* triclinic BaV₂Sb₂ (P-1): DFT-r2SCAN E_f -0.60 eV/atom
* Ni3(PO4)2 (P21/c): DFT-r2SCAN E_f -1.86 eV/atom
* hexagonal MoRe₃C₂ (P-6m2): DFT-r2SCAN E_f 0.04 eV/atom
* orthorhombic WOSe (Imm2): r2SCAN+rVV10 E_f -1.27 eV/atom
* tetragonal Ti₂InC₂ (I4/mmm): DFT-r2SCAN E_f -0.48 eV/atom
* tetragonal SrRhN₂ (P4/mmm): DFT-r2SCAN E_f -0.32 eV/atom
* rhombohedral SrCrSnAs₂ (R-3m): r2SCAN+rVV10 E_f -0.66 eV/atom
* monoclinic Zn₂AlPN₄ (Pc): r2SCAN+rVV10 E_f -0.92 eV/atom